Calculated properties

Within ωB97X-D3(BJ), the gas-phase reaction SiCl3(CH2CH2CH3) + Si(OSiH3)3 → SiCl2(CH2CH2CH3) + SiCl(OSiH3)3 (second reactant: a molecular model of an E′ centre, which is a threefold Si with an unpaired electron; surface modeled: silica) is found to have a Δ<sub>r</sub>S(298 K, 1 bar) of -0.2 J/(mol K).
Within DFT (r2SCAN), a Zn atom (bonded to 4 O; 2.77 Å from the defect) at interstitial H (charge +1; as a hydroxyl; nearest metals Zn at 2.3 Å, Zn at 2.5 Å, Zn at 2.5 Å, Zn at 2.5 Å and In at 2.6 Å) in a-InZnO (In:Zn = 1:3) (remark: not checked against measurements; a learned potential made the glass; without the cell's charged background, about 0.2 eV higher per unit of positive charge; with the core hole its sign may differ) is found to have a Zn 1s binding energy shift without final-state effects, relative to the Zn average in the defect-free film of -0.42 eV and an initial-state chemical shift of the Zn 1s XPS binding energy from the same atom's defect-free value of 0.11 eV.
Within LAK on r²SCAN geometries, an O atom (bonded to 2 In and 1 Zn; 3.49 Å from the defect) at an O vacancy with one H 3.5 Å away (charge -1; as H on metal; the missing O was bonded to 1 In and 3 Zn; the metals nearest to the vacant site are In at 1.6 Å, In at 1.8 Å, Zn at 2.0 Å, Zn at 3.6 Å and In at 3.9 Å) in amorphous InGaZnO4 (cooled at 270 K/ps) (remark: such values missed their lab check; a learned potential made the glass; metals trap two of the electrons, and in HSE06 such forms are almost never as stable as charge +1; includes a lasting rearrangement of the glass) is found to have a ¹⁷O quadrupole coupling C_Q (eQV_zz/h) of 4.85 MHz.
Within DD-PBE0 on HSE06 geometries, Mg replacing Ge (Mg<sub>Ge</sub>) in quartz-type GeO<sub>2</sub> (charge +1, spin 3/2, about C2 symmetry, nucleus: Mg with 4 O at 1.90 to 1.97 Å, part of the defect, 1.97 Å from the atom with the most spin) (remark: a lower, rearranged state exists; the ground state is unsure; the isotropic part lacks core polarization) is found to have a ²⁵Mg Fermi contact term a<sub>iso</sub> of 4.84 MHz and a b(²⁵Mg) = (A∥ − a)/2 of -0.07 MHz.
the reaction Al(CH3)2Cl* → Al(CH3)Cl* + CH3* on Al/Ir-terminated IrAl(110) precovered with 3.9 Al per nm² (1.02 nm² cell) was studied in harmonic transition-state theory on optB88-vdW//rev-vdW-DF2 (remark: the same calculation in rev-vdW-DF2 missed its lab check on clean surfaces' barriers; it may split as it lands; the saddle is mainly another motion than the bond's breaking; may be too fast, as any rise to the separated fragments isn't counted; further bonds break past the saddle), where its log10 of the rate constant of the forward reaction in s⁻¹ at 200 °C equals 5.6, its log10 of the rate constant of the forward reaction in s⁻¹ at 300 °C equals 6.8 and its log10 of the rate constant of the forward reaction in s⁻¹ at 400 °C equals 7.6.
Nb_6 cluster on the clean Ti-terminated TiN(111) surface (lowest-lying isomer found, unreacted with the support) was studied in r²SCAN+rVV10 (remark: this method missed its lab check; a larger cell may hold a lower, longer shape; the slab's magnetism may be an artefact), where its formation energy per metal atom (reference: bulk metal) equals 0.68 eV, its mean adsorption energy per atom relative to free atoms (positive = exothermic) equals 6.08 eV, its E<sub>frag</sub> (4 + 2 atoms, fragments adsorbed) equals 1.03 eV and its E<sub>frag</sub> (3 + 3 atoms, fragments adsorbed) equals 1.43 eV.
antipolar orthorhombic (Pbca) HfO<sub>2</sub> doped with 12.5 cat.% Gd, charge-compensated by oxygen vacancies on 3.12% of the O sites (coherent with the (111) plane of the polar phase at -2% biaxial strain, in its own most stable orientation, one SQS supercell (Hf<sub>28</sub>Gd<sub>4</sub>O<sub>62</sub>)) was studied in HSE06 on r²SCAN+rVV10 geometries (remark: not checked against measurements), where its energy referenced to the polar Pca21 film equals 4.9 meV per formula unit.
adsorbed SiH<sub>3</sub>CH<sub>3</sub> on tetragonal MoSi<sub>2</sub>(112) (Si termination, 12.1 O/nm² preadsorbed) (1.24 nm² of surface per periodic cell) was studied in rev-vdW-DF2 (remark: this method missed its lab check on clean surfaces; the surface itself rearranges; the layer has a lower arrangement that the search missed; may include a further rebuilding of the surface; it binds differently on the clean surface), where its adsorption energy difference from the bare surface (positive if weaker) equals -0.31 eV.
Within RPBE on r²SCAN geometries, vacancy-assisted Mo migration in NiSi<sub>2</sub> in Fm-3m, cubic (occupying the Ni lattice site, associated with a missing Ni atom) (remark: the same calculation in r2SCAN missed its lab check; an upper bound) is found to have an activation energy of diffusion at a fixed vacancy concentration of 2.44 eV.
Within optB86b-vdW on r²SCAN geometries, Na dissolved in MoP in P-6m2, hexagonal (chemical potentials bounded by the elemental phases or spontaneous vacancy formation, competing compounds not considered) (remark: not checked against measurements) is found to have a Mo-rich equilibrium activation enthalpy of interstitial diffusion, with its most stable site as the zero of energy of 5.72 eV and a P-rich equilibrium activation enthalpy of interstitial diffusion, with its most stable site as the zero of energy of 7.09 eV.
Within DFT (r2SCAN), an O atom (bonded to 2 In and 1 Ga; 2.79 Å from the defect) at interstitial H (charge +1; as a hydroxyl; nearest metals Zn at 2.4 Å, Ga at 2.4 Å, In at 2.4 Å, In at 2.5 Å and Zn at 2.6 Å) in amorphous indium gallium zinc oxide with an atomic ratio of In:Ga:Zn = 5:1:3 (remark: not checked against measurements; a learned potential made the glass; without the cell's charged background, about 0.2 eV higher per unit of positive charge; with the core hole its sign may differ) is found to have an O 1s binding energy shift without final-state effects, relative to the O average in the defect-free film of 0.06 eV and an initial-state chemical shift of the O 1s XPS binding energy from the same atom's defect-free value of 0.03 eV.
The vacancy–C complex (V<sub>O</sub>–C<sub>O</sub>) in polar orthorhombic HfO<sub>2</sub> in Pca2<sub>1</sub>, orthorhombic (charge state +2, 3-fold coordinated O site, C1 symmetry) was studied in DFT (r2SCAN), where its C–O bond length at the defect equals 1.514 angstrom and its total magnetic moment (spin contribution) equals 0 μB.
Within rev-vdW-DF2, substitutional Ru on the B site (Ru_B) in freestanding monolayer h-BN (remark: depends on the cell's size; not checked against measurements) is found to have a ΔH<sub>f</sub> (q = 0) from hcp Ru and α-B of 7.81 eV.
Within r²SCAN+rVV10, GaN:In (16.7 cat%), layered hexagonal structure with the layers fixed flat (film constrained in plane to the (0001) net of the wurtzite phase, equibiaxial strain +1%, alloy modeled by one Ga<sub>40</sub>In<sub>8</sub>N<sub>48</sub> SQS) is found to have a Bader charge of Ga (average) of 1.69 e, a Bader charge of In (average) of 1.65 e and a Bader charge of N (average) of -1.68 e.
An F atom (bonded to B) of intact adsorbed BF3 on surface-hydroxylated m-ZrO<sub>2</sub>(-111) (4.5 OH_br/nm²) (surface coverage 0.75 nm⁻²) was studied in HSE06 ΔSCF on r²SCAN+rVV10 geometries (remark: its lab check passed, but had no case like this; a bond of the surface opens), where its F 1s core ionization energy (relative to the vacuum level of the surface with no adsorbate, calibrated using one experimental peak) equals 691.29 eV.
Within HSE06-D3(BJ)//r²SCAN+rVV10, the reaction SbCl3(g) → SbCl2* + Cl* (dissociative adsorption; SbCl2 goes to the Si rest atom and Cl to the Si adatom) at an adatom and the nearest rest atom (bare Si and bare Si) on clean Si(111)-2×2 with adatoms (1.54 nm² cell) (remark: not checked against measurements; other bonds change too) is found to have a reaction energy with the separated reactants as the zero of energy, to the product of -2.38 eV.
Within HISS, gallium vacancy near the heterointerface of pseudomorphic Al<sub>0.25</sub>Ga<sub>0.75</sub>N grown on GaN(0001) (3.5 Å inside Al<sub>0.25</sub>Ga<sub>0.75</sub>N, measured from interface 2 with the N-polar (000-1) face of GaN, bonded to 4 N) (remark: one site in one model; a metastable level in HSE06; the defect moves or rebonds away from this site; includes a wider rearrangement of the stack; the same calculation in HSE06 missed its lab check) is found to have a Fermi level position above the GaN VBM where the stable charge state changes between +3 and +2 of 1.27 eV.
Within DD-RSH-CAM, interstitial C (C<sub>i</sub>) in rhombohedral perovskite LaAlO<sub>3</sub> (remark: r2SCAN misplaces the host's 4f levels; a lower state may be missing; the host's gap may be too wide; this method missed its lab check) is found to have a charge-state transition level (1-/2-) referenced to the VBM of 4.86 eV and a charge-state transition level (1-/2-) under the CBM of 1.56 eV.
Within DFT (r2SCAN), the Si–N complex (Si<sub>Zn</sub>–N<sub>O</sub>) in wurtzite ZnO in P6<sub>3</sub>mc, hexagonal (charge +1, Cs symmetry, local vibrational mode: the 10th highest of 10, in a phonon gap) (remark: its lab check passed, but had no case like this) is found to have a harmonic vibrational frequency shift on substituting ³⁰Si for the defect's ²⁸Si of -1.9 cm⁻¹ and a change in harmonic vibrational frequency on ¹⁵N labelling of the ¹⁴N atom of the defect of -0.7 cm⁻¹.
Within rev-vdW-DF2, atomic I adsorbed on Co/Si-terminated CoSi(100) precovered with 0.6 iPr-dad per nm² (1.56 nm² cell, iPr-dad: 1,4-diisopropyl-1,4-diazabutadiene) is found to have a sum of net atomic Bader charges over the adsorbate of -0.39 e, an adsorption-induced work function shift Δφ of 0.34 eV and a highest adsorbate normal-mode frequency (harmonic approximation) of 112 cm⁻¹.
Within LAK with a full core hole on r²SCAN geometries, an O atom (neighbours Ga at 1.81 Å (which has 4 O), Ga at 1.84 Å (4 O), Ga at 1.95 Å (4 O)) in amorphous Ga<sub>2</sub>O<sub>3</sub> (no defects, quench #7, broadening = 1 eV, energy calibrated to expt. ZnO peak) (remark: such values missed their lab check; a learned potential made the glass) is found to have an O K-edge XANES onset energy at σ = 0.25 Mb of 533.09 eV, an E<sub>centroid</sub> (O K-edge XAS, 528–548 eV) of 538.89 eV, a X-ray absorption peak energy E<sub>p</sub> (O K edge, 1st of 3 peaks) of 534.6 eV, a photon energy of O K-edge absorption peak 2 of 3 of 535.9 eV and an O K-edge photoabsorption peak location (no. 3 of 3) of 539.1 eV.
Within G0W0@ωB97X-D3(BJ)//ωB97X-D3(BJ), gaseous Rh(Me-amd) (name: (N,N'-dimethylacetamidinato)rhodium) (remark: not checked against measurements; a ground state's spin is unsure) is found to have a binding energy of the occupied level numbered 19 from the HOMO, degenerate sets counted once of 22.8 eV, a binding energy of the occupied level numbered 20 from the HOMO, degenerate sets counted once of 23.6 eV, a binding energy of the occupied level numbered 21 from the HOMO, degenerate sets counted once of 26.3 eV and a binding energy of the occupied level numbered 22 from the HOMO, degenerate sets counted once of 28.8 eV.
the dissociation of [Ba(H<sub>2</sub>PO<sub>4</sub>)(H<sub>2</sub>O)<sub>8</sub>]⁺ into [Ba(HPO<sub>4</sub>)(H<sub>2</sub>O)<sub>7</sub>], H<sub>2</sub>O and H⁺ in water (ligand, in any protonation state: phosphate) was studied in PBE0-D3(BJ)/SMD//B3LYP-D4 with no outer waters and a literature proton hydration energy (remark: the same calculation in ωB97M-V/SMD missed its lab check; the method's mean absolute error on like measurements is 4.1 log units), where its pKa (25 °C) equals 4.2.
Within DFT (r2SCAN), an O atom (bonded to 3 In and 1 Ga; 3.00 Å from the defect) at an O vacancy holding one H (charge +1; as H on metal; the missing O was bonded to 4 In; nearest metals In at 2.2 Å, In at 2.4 Å, In at 2.6 Å, In at 2.7 Å and Ga at 2.9 Å) in amorphous In-Ga oxide (In:Ga = 3:1) (remark: not checked against measurements; a learned potential made the glass; without the cell's charged background, about 0.2 eV higher per unit of positive charge; with the core hole its sign may differ) is found to have an O 1s binding energy shift without final-state effects, relative to the O average in the defect-free film of 0.05 eV and an initial-state chemical shift of the O 1s XPS binding energy from the same atom's defect-free value of 0.26 eV.
Within RPBE, a regular Si–Si linkage near the (001) Si/SiO<sub>2</sub> interface (model #3) (1.6 Å into the Si from interface 1, total charge 0, reaction: Si-Si + NH3 → Si-NH2 + H-Si) (remark: one path at one site in one model; more than one step, with one saddle converged; not checked against measurements) is found to have an E<sub>TS</sub> relative to neutral site + NH<sub>3</sub>(g) of 3.43 eV.
Within DFT (r2SCAN), vacancy-assisted In migration in ZrN in Fm-3m, cubic (occupying the N lattice site, associated with a missing N atom) (remark: not checked against measurements) is found to have a solute–vacancy binding enthalpy at 0 K (positive when the pair is bound) of 0.22 eV.
Within r²SCAN+rVV10, CO2 adsorbed on GaN(0001), with OH on three in four of the top Ga atoms and H2O on the rest (coverage 0.95 per nm², intact) (remark: the slab has an unscreened polarization field; the surface is metastable, as it has a lower form; at best metastable, as a reacted form is lower in r2SCAN+rVV10) is found to have an adsorbate charge state from Bader charge analysis (net charge, electron gain negative) of -0.01 e and a ΔE<sub>vac</sub> on adsorption of 0.00 eV.
Within binary-encounter-Bethe (BEB) theory on G0W0 levels//ωB97X-D3(BJ), gaseous InMe3(OH2) (name: aquatrimethylindium) (remark: not checked against measurements) is found to have a 10 eV total electron ionisation (EI) cross-section of 0.387 Å², a 12 eV total electron ionisation (EI) cross-section of 1.09 Å², a 15 eV total electron ionisation (EI) cross-section of 3.00 Å², a 20 eV total electron ionisation (EI) cross-section of 6.76 Å², a 30 eV total electron ionisation (EI) cross-section of 12.2 Å² and a 50 eV total electron ionisation (EI) cross-section of 16.6 Å².
Within r²SCAN with a full core hole, an O atom (neighbours Zn at 1.93 Å (which has 4 O), In at 2.11 Å (6 O), In at 2.15 Å (5 O), In at 2.53 Å (4 O); 3.1 Å from the defect) at an O vacancy (charge 0; the missing O was bonded to 4 In; nearest metals In at 1.8 Å, In at 2.1 Å, In at 2.2 Å, In at 2.8 Å and In at 3.5 Å) in amorphous indium gallium zinc oxide with an atomic ratio of In:Ga:Zn = 4:1:1 (spectrum broadened by 1 eV, photon energies calibrated using the experimental ZnO peak) (remark: such values missed their lab check; a learned potential made the glass; includes a lasting rearrangement of the glass) is found to have an O K-edge XANES onset energy at σ = 0.25 Mb of 531.18 eV, an E<sub>centroid</sub> (O K-edge XAS, 528–548 eV) of 538.15 eV, a X-ray absorption peak energy E<sub>p</sub> (O K edge, 1st of 4 peaks) of 532.9 eV, a photon energy of O K-edge absorption peak 2 of 4 of 535.6 eV, an O K-edge photoabsorption peak location (no. 3 of 4) of 538.8 eV and an energy of the 4th of 4 peaks in the oxygen K-edge X-ray absorption spectrum of 544.9 eV.
Si3Ge (P-4m2) with Sb on 1.56% of the Ge sites (1.9×10²⁰ cm⁻³) (ordered alloy, periodic array of neutral dopants, at the undoped r2SCAN lattice, no spin-orbit coupling) was studied in DFT (r2SCAN) (remark: not checked against measurements), where its valence-band shift ΔE<sub>v</sub> relative to the undoped crystal, aligned at the host cores equals -0.010 eV, its remaining spectral weight at the top of the valence band equals 99 %, its atom-projected weight of Sb at the valence band edge E<sub>V</sub> equals 0.5 %, its doping-induced conduction band edge shift (aligned at the host cores) equals -0.038 eV, its spectral weight retained by the conduction band edge equals 99 % and its CBM weight on Sb equals 2.0 %.
Within RPBE on rescaled r²SCAN geometries, a freestanding 0.39 nm (010) film of Cu<sub>3</sub>Al in Pmmn, orthorhombic (3 atomic planes, both surfaces terminated by mixed Al-Cu layers, b longer than a, at 300 K, conduction along [001]) (remark: not checked against measurements) is found to have a ballistic-limit G/W (chemical potential shift Δμ = -0.2 eV) of 4.99 G₀/nm, a ballistic-limit G/W (chemical potential shift Δμ = -0.1 eV) of 4.81 G₀/nm, a ballistic-limit G/W (chemical potential shift Δμ = +0.1 eV) of 3.86 G₀/nm and a ballistic-limit G/W (chemical potential shift Δμ = +0.2 eV) of 3.39 G₀/nm.
Within PBEsol on HSE06 geometries, the Ti–Al complex (Ti<sub>Hf</sub>–Al<sub>Zr</sub>) in HfZrO<sub>4</sub> in Pc, monoclinic (polar orthorhombic phase, Hf and Zr in alternate (001) planes, charge 0, spin 1/2, about C1 symmetry, nucleus: Hf with 7 O at 2.00 to 2.31 Å, 2.31 Å from the atom with the most spin) (remark: a lower, rearranged state exists; the isotropic part lacks core polarization) is found to have an isotropic hyperfine coupling constant of ¹⁷⁷Hf of -10.2 MHz and a ¹⁷⁷Hf dipolar HFC A<sub>dip</sub> (A∥ = A<sub>iso</sub> + 2A_dip) of 0.09 MHz.